Computed values

compound  space group  system  functional  remark  result
TaCuO3  R-3c, no. 167  temperature: 300  Boltzmann equation in the hybrid HSE06  -  mean lattice thermal conductivity in HSE06 at 300 K 5.48 W/(m K); lattice thermal conductivity in its worst direction at 300 K by the Boltzmann equation in HSE06 5.13 W/(m K); ratio of the best direction's lattice thermal conductivity to the worst's at 300 K by the Boltzmann equation in HSE06 1.21; mean width of the phonons, as a share of their frequency, in HSE06 at 300 K 4.3 %; share of the lattice thermal conductivity that is tunnelling between modes at 300 K by the Boltzmann equation in HSE06 11.20 %
BeGeN2  I-42d, no. 122  temperature: 300  Boltzmann equation in the hybrid HSE06  -  mean lattice thermal conductivity in HSE06 at 300 K 82.1 W/(m K); lattice thermal conductivity in its worst direction at 300 K by the Boltzmann equation in HSE06 77.31 W/(m K); ratio of the best direction's lattice thermal conductivity to the worst's at 300 K by the Boltzmann equation in HSE06 1.19; mean width of the phonons, as a share of their frequency, at 300 K by the Boltzmann equation in HSE06 0.22 %; share of the lattice thermal conductivity that is tunnelling between modes at 300 K by the Boltzmann equation in HSE06 0.36 %
CaSiTeO6  P312, no. 149  temperature: 300  Boltzmann equation in the hybrid HSE06  -  mean lattice thermal conductivity in HSE06 at 300 K 13.7 W/(m K); lattice thermal conductivity in its worst direction at 300 K by the Boltzmann equation in HSE06 5.85 W/(m K); ratio of the best direction's lattice thermal conductivity to the worst's at 300 K by the Boltzmann equation in HSE06 3.01; mean width of the phonons, as a share of their frequency, at 300 K by the Boltzmann equation in HSE06 0.85 %; share of the lattice thermal conductivity that is tunnelling between modes at 300 K by the Boltzmann equation in HSE06 1.12 %
Be2PN3  Cmc21, no. 36  temperature: 300  Boltzmann equation in the hybrid HSE06  -  mean lattice thermal conductivity in HSE06 at 300 K 121.1 W/(m K); lattice thermal conductivity in its worst direction at 300 K by the Boltzmann equation in HSE06 101.60 W/(m K); ratio of the best direction's lattice thermal conductivity to the worst's at 300 K by the Boltzmann equation in HSE06 1.41; mean width of the phonons, as a share of their frequency, at 300 K by the Boltzmann equation in HSE06 0.20 %; share of the lattice thermal conductivity that is tunnelling between modes at 300 K by the Boltzmann equation in HSE06 0.00 %
Al4ZnAs4S  R3m, no. 160  temperature: 300  Boltzmann equation in the hybrid HSE06  -  mean lattice thermal conductivity in HSE06 at 300 K 20.4 W/(m K); lattice thermal conductivity in its worst direction at 300 K by the Boltzmann equation in HSE06 17.86 W/(m K); ratio of the best direction's lattice thermal conductivity to the worst's at 300 K by the Boltzmann equation in HSE06 1.21; mean width of the phonons, as a share of their frequency, at 300 K by the Boltzmann equation in HSE06 0.79 %; share of the lattice thermal conductivity that is tunnelling between modes at 300 K by the Boltzmann equation in HSE06 0.52 %
Cs2SrGeO4  P21/c  temperature: 300  Boltzmann equation in the hybrid HSE06  -  mean lattice thermal conductivity in HSE06 at 300 K 0.64 W/(m K); lattice thermal conductivity in its worst direction at 300 K by the Boltzmann equation in HSE06 0.59 W/(m K); ratio of the best direction's lattice thermal conductivity to the worst's at 300 K by the Boltzmann equation in HSE06 1.14; mean width of the phonons, as a share of their frequency, at 300 K by the Boltzmann equation in HSE06 6.90 %; share of the lattice thermal conductivity that is tunnelling between modes at 300 K by the Boltzmann equation in HSE06 46.47 %
Al3BO6  Pnma  temperature: 300  Boltzmann equation in the hybrid HSE06  -  mean lattice thermal conductivity in HSE06 at 300 K 14.7 W/(m K); lattice thermal conductivity in its worst direction at 300 K by the Boltzmann equation in HSE06 12.57 W/(m K); ratio of the best direction's lattice thermal conductivity to the worst's at 300 K by the Boltzmann equation in HSE06 1.39; mean width of the phonons, as a share of their frequency, at 300 K by the Boltzmann equation in HSE06 0.92 %; share of the lattice thermal conductivity that is tunnelling between modes at 300 K by the Boltzmann equation in HSE06 5.88 %
TaAg3Te4  P-43m, no. 215  temperature: 300  Boltzmann equation in the hybrid HSE06  -  mean lattice thermal conductivity in HSE06 at 300 K 2.12 W/(m K); lattice thermal conductivity in its worst direction at 300 K by the Boltzmann equation in HSE06 2.12 W/(m K); ratio of the best direction's lattice thermal conductivity to the worst's at 300 K by the Boltzmann equation in HSE06 1.00; mean width of the phonons, as a share of their frequency, at 300 K by the Boltzmann equation in HSE06 2.68 %; share of the lattice thermal conductivity that is tunnelling between modes at 300 K by the Boltzmann equation in HSE06 2.37 %
WCuBa2O6  Cmc21, no. 36  temperature: 300  Boltzmann equation in the hybrid HSE06  without scattering by spins  mean lattice thermal conductivity in HSE06 at 300 K 1.75 W/(m K); lattice thermal conductivity in its worst direction at 300 K by the Boltzmann equation in HSE06 1.60 W/(m K); ratio of the best direction's lattice thermal conductivity to the worst's at 300 K by the Boltzmann equation in HSE06 1.18
NiCl2O6  P21/c, no. 14  temperature: 300  Boltzmann equation in the hybrid HSE06  without scattering by spins  mean lattice thermal conductivity in HSE06 at 300 K 2.3 W/(m K); lattice thermal conductivity in its worst direction at 300 K by the Boltzmann equation in HSE06 1.53 W/(m K); ratio of the best direction's lattice thermal conductivity to the worst's at 300 K by the Boltzmann equation in HSE06 1.98
AlSbO4  Cmmm, no. 65  temperature: 300  Boltzmann equation in the hybrid HSE06  -  mean lattice thermal conductivity in HSE06 at 300 K 43.3 W/(m K); lattice thermal conductivity in its worst direction at 300 K by the Boltzmann equation in HSE06 26.15 W/(m K); ratio of the best direction's lattice thermal conductivity to the worst's at 300 K by the Boltzmann equation in HSE06 2.23; mean width of the phonons, as a share of their frequency, at 300 K by the Boltzmann equation in HSE06 0.79 %; share of the lattice thermal conductivity that is tunnelling between modes at 300 K by the Boltzmann equation in HSE06 0.61 %
V2Ca2O7  P21/c, no. 14  temperature: 300  Boltzmann equation in the hybrid HSE06  -  mean lattice thermal conductivity in HSE06 at 300 K 1.96 W/(m K); lattice thermal conductivity in its worst direction at 300 K by the Boltzmann equation in HSE06 1.67 W/(m K); ratio of the best direction's lattice thermal conductivity to the worst's at 300 K by the Boltzmann equation in HSE06 1.36; mean width of the phonons, as a share of their frequency, at 300 K by the Boltzmann equation in HSE06 3.51 %; share of the lattice thermal conductivity that is tunnelling between modes at 300 K by the Boltzmann equation in HSE06 27.39 %
BeHgSe2  I-42d, no. 122  temperature: 300  Boltzmann equation in the hybrid HSE06  -  mean lattice thermal conductivity in HSE06 at 300 K 2.1 W/(m K); lattice thermal conductivity in its worst direction at 300 K by the Boltzmann equation in HSE06 1.96 W/(m K); ratio of the best direction's lattice thermal conductivity to the worst's at 300 K by the Boltzmann equation in HSE06 1.11; mean width of the phonons, as a share of their frequency, at 300 K by the Boltzmann equation in HSE06 2.61 %; share of the lattice thermal conductivity that is tunnelling between modes at 300 K by the Boltzmann equation in HSE06 5.54 %
BeCr2S4  Fd-3m  temperature: 300  Boltzmann equation in the hybrid HSE06  without scattering by spins  mean lattice thermal conductivity in HSE06 at 300 K 38.2 W/(m K); lattice thermal conductivity in its worst direction at 300 K by the Boltzmann equation in HSE06 38.18 W/(m K); ratio of the best direction's lattice thermal conductivity to the worst's at 300 K by the Boltzmann equation in HSE06 1.00
Lu2O2(O2)  P21/c  temperature: 300  Boltzmann equation in the hybrid HSE06  -  mean lattice thermal conductivity in HSE06 at 300 K 11.9 W/(m K); lattice thermal conductivity in its worst direction at 300 K by the Boltzmann equation in HSE06 10.19 W/(m K); ratio of the best direction's lattice thermal conductivity to the worst's at 300 K by the Boltzmann equation in HSE06 1.29; mean width of the phonons, as a share of their frequency, at 300 K by the Boltzmann equation in HSE06 1.75 %; share of the lattice thermal conductivity that is tunnelling between modes at 300 K by the Boltzmann equation in HSE06 2.04 %
Al2GeTe  I-42d, no. 122  temperature: 300  Boltzmann equation in the hybrid HSE06  -  mean lattice thermal conductivity in HSE06 at 300 K 22.3 W/(m K); lattice thermal conductivity in its worst direction at 300 K by the Boltzmann equation in HSE06 21.61 W/(m K); ratio of the best direction's lattice thermal conductivity to the worst's at 300 K by the Boltzmann equation in HSE06 1.05; mean width of the phonons, as a share of their frequency, at 300 K by the Boltzmann equation in HSE06 0.74 %; share of the lattice thermal conductivity that is tunnelling between modes at 300 K by the Boltzmann equation in HSE06 0.66 %